Calculations on Rb2Cd(CO3)2 in R-3m with r²SCAN yield a bulk modulus B of 52 GPa.
With r²SCAN, we obtain for MgAuF5 in #2 a phononic thermal conductivity κph parallel to the crystallographic a axis at room temperature from the BTE at the r2SCAN level of 5.03 W/mK, a b-axis κl at room temperature obtained by solving the BTE with the r²SCAN functional of 4.48 W/mK, a c-axis phonon thermal conductivity κph at room temperature (Boltzmann transport equation, r²SCAN meta-GGA) of 4.59 W/mK, a phonon mean free path at 50% cumulative lattice thermal conductivity at room temperature (BTE, r2SCAN) of 11.6 nm, a κL (avg., isotopically pure, 300 K, r2SCAN-BTE) of 4.33 W/mK and a τ_4ph⁻¹/τ_tot⁻¹ for heat-carrying modes (r2SCAN-BTE, T = 300 K) of 13.7 %.